Computed values

- triclinic C₃H₆N₈ in P-1: rVV10 (remark: without LO-TO splitting) highest optical phonon frequency at Γ 3393 1/cm
- SrZrSO6 in P312: PET-OMat-S (machine-learned potential) (remark: without LO-TO splitting) highest optical phonon frequency at Γ 722 1/cm
- trigonal Ag₃HfRh₈ in P3m1: DFT (PBEsol) (remark: without LO-TO splitting) highest optical phonon frequency at Γ 342 1/cm
- C10H10Br4 in P21/c, at 6 GPa: MACE-MPA-0+D3(BJ) (machine-learned potential) (remark: without LO-TO splitting) highest optical phonon frequency at Γ 3196 1/cm
- La2Pd4Pt2In in C2/m: PET-OMat-S (machine-learned potential) (remark: without LO-TO splitting) highest optical phonon frequency at Γ 227 1/cm
- HfCuGa2 in Cmcm: SevenNet-0 (machine-learned potential) (remark: without LO-TO splitting) highest optical phonon frequency at Γ 261 1/cm
- orthorhombic Ti₃NbRu₃Co in Amm2: MACE-MPA-0 (machine-learned potential) (remark: without LO-TO splitting) highest optical phonon frequency at Γ 317 1/cm
- Ga5AlN3P3 in Cm: PET-MAD-S 1.6 (machine-learned potential) (remark: without LO-TO splitting) highest optical phonon frequency at Γ 639 1/cm
- monoclinic LiAg₂VS₃Se in Cm: DFT (PBEsol) (remark: without LO-TO splitting) highest optical phonon frequency at Γ 455 1/cm
- orthorhombic AgCuS in Cmcm, (001)-plane biaxial strain: -3%, cell clamped out of plane: PBEsol+D3 (remark: doubtful: it relaxed to a cell whose proportions differ from the given one's by over 8%; without LO-TO splitting) highest optical phonon frequency at Γ 401 1/cm
- Ti2CSb in P63/mmc: DFT (PBEsol) (remark: without LO-TO splitting) highest optical phonon frequency at Γ 612 1/cm
- trigonal Au₅In₄Bi in P3m1: PET-OMAD-S (machine-learned potential) (remark: without LO-TO splitting) highest optical phonon frequency at Γ 146 1/cm
- orthorhombic ordered Ta₁.₅Nb₀.₅WPt in Pmm2: MACE-MPA-0 (machine-learned potential) (remark: without LO-TO splitting) highest optical phonon frequency at Γ 178 1/cm
- rhombohedral Ti₃V₃Ir₂ in R32: MACE-MPA-0 (machine-learned potential) (remark: without LO-TO splitting) highest optical phonon frequency at Γ 245 1/cm
- monoclinic Cu₃Ag₂In in C2: SevenNet-0 (machine-learned potential) (remark: doubtful: it relaxed to a cell whose proportions differ from the given one's by over 8%; without LO-TO splitting) highest optical phonon frequency at Γ 198 1/cm
- triclinic C₁₄H₁₆N₂O₆ in P-1, P = 8 GPa: r2SCAN+D3(BJ) (remark: without LO-TO splitting) highest optical phonon frequency at Γ 3670 1/cm
- V2CSb in P63/mmc: PET-OMat-S (machine-learned potential) (remark: without LO-TO splitting) highest optical phonon frequency at Γ 622 1/cm
- NbCo2Al in P4/mmm: PET-OMat-S (machine-learned potential) (remark: without LO-TO splitting) highest optical phonon frequency at Γ 335 1/cm
- cubic Sr₂UCdO₆ in Fm-3m: PBEsol+U (remark: without LO-TO splitting) highest optical phonon frequency at Γ 795 1/cm
- Mn2Cu2N in P4/mmm: DFT (PBEsol) (remark: without LO-TO splitting) highest optical phonon frequency at Γ 634 1/cm
- TiTa2W6 in P-31m: EAM (force field) (remark: without LO-TO splitting) highest optical phonon frequency at Γ 280 1/cm
- trigonal SnSi₅Ge₆ in P3m1: PET-OMat-S (machine-learned potential) (remark: without LO-TO splitting) highest optical phonon frequency at Γ 452 1/cm
- tetragonal Sc₂AuIn₈ in P4/mmm: SG4 (remark: without LO-TO splitting) highest optical phonon frequency at Γ 182 1/cm
- cubic Be₃HgS₄ in P-43m: PBE0 (remark: without LO-TO splitting) highest optical phonon frequency at Γ 562 1/cm
- tetragonal CsLaPb₂O₆ in P4/mmm: SevenNet-0 (machine-learned potential) (remark: without LO-TO splitting) highest optical phonon frequency at Γ 534 1/cm
- trigonal Co₄Pt₃Ni₃ in P3m1: EAM (force field) (remark: without LO-TO splitting) highest optical phonon frequency at Γ 308 1/cm
- Cd4Zn3S6Se in R3m: PET-OMat-S+D3(BJ) (machine-learned potential) (remark: without LO-TO splitting) highest optical phonon frequency at Γ 332 1/cm
- monoclinic PdPt₂SbTe in P2₁/m: PET-OMat-S (machine-learned potential) (remark: without LO-TO splitting) highest optical phonon frequency at Γ 183 1/cm
- tetragonal MgCoSn in P4/nmm: hybrid DFT (HSE06) (remark: doubtful; without LO-TO splitting) highest optical phonon frequency at Γ 241 1/cm
- orthorhombic Mg₂Co₅O₇ in Imm2: rigid-ion Morse (force field) (remark: without LO-TO splitting) highest optical phonon frequency at Γ 659 1/cm
- tetragonal TaRu₂Al₅ in I4/mmm: hybrid DFT (HSE06) (remark: without LO-TO splitting) highest optical phonon frequency at Γ 398 1/cm
- Sc2FeGa4Sn2 in I4/mmm: MACE-MPA-0 (machine-learned potential) (remark: without LO-TO splitting) highest optical phonon frequency at Γ 238 1/cm